Calculated properties

Fr5Rb3H8 (R-3m)
functional: r2SCAN+rVV10
average Bader volume per Fr atom: 46.0 Å3
average Bader volume per Rb atom: 32.4 Å3
average Bader volume per H atom: 19.9 Å3

LaRhSb2 (P4/nmm)
functional: r2SCAN+rVV10
average Bader volume per La atom: 22.4 Å3
average Bader volume per Rh atom: 19.6 Å3
average Bader volume per Sb atom: 29.1 Å3

Ac3AuSiS7 (P63)
functional: r2SCAN+rVV10
average Bader volume per Au atom: 20.4 Å3
average Bader volume per Ac atom: 23.9 Å3
average Bader volume per Si atom: 5.5 Å3
average Bader volume per S atom: 28.1 Å3

NiIrF6 (P-31c)
functional: r2SCAN+U
average Bader volume per Ni atom: 8.7 Å3
average Bader volume per Ir atom: 11.9 Å3
average Bader volume per F atom: 12.4 Å3

C18H6Mg3O12 (R-3)
functional: r2SCAN+rVV10
average Bader volume per Mg atom: 4.6 Å3
average Bader volume per H atom: 5.2 Å3
average Bader volume per C atom: 8.1 Å3
average Bader volume per O atom: 15.1 Å3

CoVBr6 (C2/m)
functional: r2SCAN+U+rVV10
average Bader volume per Co atom: 11.1 Å3
average Bader volume per V atom: 9.2 Å3
average Bader volume per Br atom: 33.4 Å3

Ca2MgCu2 (C2/c)
functional: DFT (r2SCAN)
average Bader volume per Ca atom: 16.1 Å3
average Bader volume per Mg atom: 16.1 Å3
average Bader volume per Cu atom: 33.6 Å3

CsAlP2SeS6 (C2)
functional: r2SCAN+rVV10
average Bader volume per Cs atom: 37.8 Å3
average Bader volume per Al atom: 4.7 Å3
average Bader volume per P atom: 11.0 Å3
average Bader volume per Se atom: 28.1 Å3
average Bader volume per S atom: 31.1 Å3

Sc4Zr2In3N3 (C2/c)
functional: DFT (r2SCAN)
average Bader volume per Sc atom: 11.0 Å3
average Bader volume per Zr atom: 15.4 Å3
average Bader volume per In atom: 30.2 Å3
average Bader volume per N atom: 14.1 Å3

LiAgCo2F8 (Cmmm)
functional: r2SCAN+U
average Bader volume per Li atom: 3.2 Å3
average Bader volume per Ag atom: 16.3 Å3
average Bader volume per Co atom: 7.9 Å3
average Bader volume per F atom: 13.8 Å3

NaAcH2F6 (C2/c)
functional: DFT (r2SCAN)
average Bader volume per Na atom: 9.5 Å3
average Bader volume per Ac atom: 20.3 Å3
average Bader volume per H atom: 0.9 Å3
average Bader volume per F atom: 15.5 Å3

VGeSi (P3212)
functional: DFT (r2SCAN)
average Bader volume per V atom: 10.1 Å3
average Bader volume per Ge atom: 15.5 Å3
average Bader volume per Si atom: 14.7 Å3

Mg2In8Ga (P4/mmm)
functional: DFT (r2SCAN)
average Bader volume per Mg atom: 8.5 Å3
average Bader volume per In atom: 29.0 Å3
average Bader volume per Ga atom: 22.0 Å3

MgTi2Ir2CuAl2 (P-4m2)
functional: DFT (r2SCAN)
average Bader volume per Mg atom: 5.2 Å3
average Bader volume per Ti atom: 9.9 Å3
average Bader volume per Ir atom: 30.9 Å3
average Bader volume per Cu atom: 14.1 Å3
average Bader volume per Al atom: 7.4 Å3

SbTe3 (Pmmm)
functional: r2SCAN+rVV10
average Bader volume per Sb atom: 27.6 Å3
average Bader volume per Te atom: 32.6 Å3

tetragonal Mn2B (I4/mcm)
functional: DFT (r2SCAN)
average Bader volume per Mn atom: 9.6 Å3
average Bader volume per B atom: 8.3 Å3